Compound & Space group & System & Theory & Remark & Shortest Nb-Al distance (among the unstrained crystal's neighbours, at the highest stress) [Å] & Longest Nb-Al distance (among the unstrained crystal's neighbours, at the highest stress) [Å] & Shortest Al-Al distance (among the unstrained crystal's neighbours, at the highest stress) [Å] & Longest Al-Al distance (among the unstrained crystal's neighbours, at the highest stress) [Å] \\
\hline
NbAl$_3$ (niobium trialuminide) & I4/mmm & D0₂₂, uniaxial tension along [111], other stresses relaxed & r²SCAN & past the first instability in r2SCAN & 2.67 & 3.34 & 2.6 & 3.31 \\